Simulation summary

According to BEEF-vdW, SnCd2Ag2Au4 (C2/m) has a calculated energy band gap of 0.00 eV. According to MACE-MPA-0 (machine-learned potential), Hf substituting for Y in MgY2Ni9 (C2/m) (1 in 6) has a substitution energy E_sub of -0.24 eV. According to GGA-PBEsol, Ga4CoRuSc3 (P-6) has a heat of formation of -0.63 eV/atom. According to GGA-PBEsol, the (100) surface of Ca3Pt2Au (Cmmm) (9.8 Å film) has a surface energy per unit area of 0.72 J/m^2. At the r²SCAN level, a neutral Mo vacancy (next to 8 Mo) in V3Mo5 (Im-3m) (32-atom cell, Mo-rich) (remark: doubtful: the cell, or its vacuum, may be too small for this result) shows a formation energy E_f of 3.76 eV. At the SevenNet-0 (machine-learned potential) level, a neutral vacant Sr site (4-fold site) in AgPd2Sr5 (Fmmm) (32-atom host supercell, chemical potentials taken from the elemental phases) shows a formation energy E_f of 0.27 eV. At the DFT-LDA level, a Te dopant on a Se site (3-fold site) in Cr4SbSe8 (R-3m) (1 of 16 replaced) shows a density of states N(E) averaged over approximately EF ± 0.4 eV of 0.432 states/eV per atom, a spin polarization P close to the Fermi level of 84.37 %, a net spin magnetic moment per cell of 22.19 μ_B and a largest local spin magnetic moment μ_spin of 3.426 μ_B. At the RS-DDH level, a neutral Nb-on-Hf antisite in AlHfNbO6 (P42nm) (36-atom cell) shows a calculated max. energy gap near EF of 2.130 eV, a calculated energy gap between occupied and unoccupied states of 2.053 eV, a net spin magnetic moment per cell of 1 μ_B and a largest local spin magnetic moment μ_spin of 0.326 μ_B.